Computed values

| crystal | symmetry | method | result |
|---|---|---|---|
| LaIn₂Sb | P4/mmm | r2SCAN+rVV10 | DOS at the Fermi level 0.51 per eV per atom |
| BaMg3Pt | Pm-3m | r2SCAN meta-GGA | total m_s (with SOC) 0.51 μB per formula unit |